Calculated properties

Formula  Symmetry  Theory  Result  measured
MoSi2N4 monolayer on a Pb(110) electrode  -  r²SCAN+rVV10  unrelaxed work of separation W_sep 0.291 J/m^2; interlayer spacing at the contact 3.34 Å; contact work function 3.73 eV; E_vac(with sheet) − E_vac(without sheet) -0.147 eV  -
alpha-MoSi2  I4/mmm  DFT (r2SCAN)  density 6.30 g/cc; signed distance to the hull of all other phases (positive above) -149 meV/atom; cohesive energy Ec 5.46 eV atom⁻¹; DOS at EF 0.07 per eV per atom  density 6.29 g/cm³ (X-ray density)
MgO2H2(0001)/Bi2Al4O9(100) junction  -  r²SCAN+rVV10 with HSE06 band edges  valence band offset (MgO2H2 relative to Bi2Al4O9) -1.50 eV; conduction band offset (MgO2H2 relative to Bi2Al4O9) 1.18 eV  -
Fm-3m NaI(110) on P42/mnm SnO2(110), fit 2  -  r²SCAN+rVV10  interfacial work of separation 0.515 J/m^2; minimum interfacial distance 2.25 Å; interface dipole Δ -1.13 eV  -